Formula & System & Functional & Remark & ¹⁷O quadrupole coupling C_Q (eQV_zz/h) [MHz] \\
\hline
amorphous InGaZnO4 of low density (4.75 g/cm³) & O atom (bonded to 2 Ga and 1 Zn; 3.03 Å from the defect) at interstitial H (charge -1; as H on metal; nearest metals In at 1.7 Å, Ga at 2.8 Å, Ga at 3.5 Å and Zn at 3.7 Å) & HSE06 on r2SCAN geometries & such values missed their lab check; a learned potential made the glass; usually not the lowest form at this charge & 6.10 \\